According to PBEsol, TiO2 in the rutile structure with C occupying 1 of the Ti sites in 8 formula units (stress-free, space group Cm, the ideal rutile cell's axes a ≤ b, single domain at 0 K and fixed strain) (remark: the same calculation in r2SCAN+rVV10 missed its lab check; the cell is polar, so this may be a frozen ferroelectric's response; undoped rutile TiO2 comes out much too soft) has a minimum principal static relative permittivity of 44.6, a principal static dielectric constant ε_2 (ε_1 ≤ ε_2 ≤ ε_3) of 65.1 and a highest principal value of the static permittivity tensor of 102.

According to PBE0-D3(BJ), gaseous SiCl3OCH(CH3)2 has a μ_D of 2.27 D, an orbital energy of the HOMO, ε_HOMO of -8.84 eV, a calculated ΔE_HOMO-LUMO of 8.42 eV, a zero-point vibrational energy (ZPVE) of 275.2 kJ/mol and a S° at 298 K of 432 J/(mol K).

At the scalar-relativistic PBE0 level, an isolated neutral B–Sr atom pair (lowest state found, E(AB) − E(A) − E(B)) (remark: not checked against measurements) shows a pair potential V(r) at r = 0.4 Å of 826.6 eV, a pair potential V(r) at r = 0.45 Å of 600.9 eV, a pair potential V(r) at r = 0.5 Å of 447.5 eV, a pair potential V(r) at r = 0.6 Å of 265.3 eV, a pair potential V(r) at r = 0.7 Å of 167.3 eV and a pair potential V(r) at r = 0.8 Å of 107.0 eV.

According to r²SCAN+rVV10 on rev-vdW-DF2 geometries, an ordered monolayer of the thiol C11H25NS (R-SH → RS* + ½ H2, R = 11-aminoundecyl) on bare Cu(111) (3.64 molecules per nm², 1 per cell) (remark: not checked against measurements) has a φ (uncoated substrate) of 4.95 eV.

According to PBE0-D3(BJ)//ωB97X-D3(BJ), the gas-phase dissociative electron attachment e⁻ + Si(O)H2 → SiH2⁻ + O (remark: not checked against measurements) has an E_th (thermochemical, 0 K) of 4.91 eV.

According to RPBE, the jump of one host Nb atom into a neighboring Nb vacancy in NbSi2 in P6222 (3.25 Å jump with fractional vector 0.5, 0, -0.33) (remark: not checked against measurements) has an energy barrier E_b of 4.53 eV.

At the r²SCAN+rVV10 level, the reaction O-H* + GeH4 → O-GeH3* + H2 on dried a-SiO2 with strained, exposed Si sites and 1.4 free OH/nm² (lateral cell area: 1.45 nm²) (remark: this method missed its lab check on barriers; one patch of a glass that a learned potential made; the slab has a lower form) shows an activation barrier relative to the adsorbed state of 1.91 eV and an apparent activation energy relative to the separated reactants of 1.60 eV.

According to HSE06 (relaxed in HSE06), amorphous indium zinc oxide (In:Zn = 5:1) with self-trapped holes forming a peroxide defect of charge +2 (on atoms within a few Å of an O site at the top of the valence band, originally bonded to Zn at 1.97 Å, Zn at 1.99 Å, In at 2.11 Å, In at 2.28 Å) (remark: a learned potential made the glass; not checked against measurements, and a related check on crystals missed; one site in one model) has a correlation energy U of -0.58 eV.

At the r2SCAN level, wurtzite GaN with Zn on 25% of the cation sites and Zr on 25% of the cation sites (stress-free, one quasi-random Ga24Zn12Zr12N48 cell) (remark: not checked against measurements) shows a piezoelectric coupling coefficient k_t^2 of 16.0 %.

According to r²SCAN on an unrelaxed geometry taken from a crystal, gaseous Ru(C10H14)(C10H8) (C10H14 has SMILES CC1=CCC2C=CCC1C2, C10H8 has SMILES c1ccc2ccccc2c1) (from the crystal with space group P21/c, 4 formula units per primitive cell) has an energy of the S = 1 state relative to the S = 0 state of 225 kJ/mol.

At the DD-PBE0 on HSE06 geometries level, the Ge self-interstitial (Ge_i) in germanium (at the measured lattice, charge +1, spin 1/2, about Cs symmetry, nucleus: Ge with 4 Ge at 2.43 to 2.50 Å, 3.63 Å from the atom with the most spin) (remark: this charge is never the stable one; the isotropic part lacks core polarization) shows an isotropic component of the germanium-73 hyperfine tensor of -22.6 MHz and a b(⁷³Ge) (hyperfine tensor with A∥ = a + 2b) of -3.28 MHz.

According to LAK + Landauer transport, the fcc Cu(111) / 11 atomic planes of Ta-terminated rock-salt TaN(111) / fcc Cu(111) junction (listed from the bottom up, matched at 13:9:13 surface cells, strained by up to 1.5%, each crystal's close-packed rows turned from the last one's by 14° then 14°, the two leads aligned) (remark: the same calculation in r2SCAN missed its lab check on sharp joins of pure metals; an idealized interface; a lower structure may exist) has an areal resistance of 3.14 fΩ m², a mean reflection coefficient for electrons of 77.8 % and a Landauer–Büttiker conductance per unit area of 0.2478 ×10¹⁵ S/m².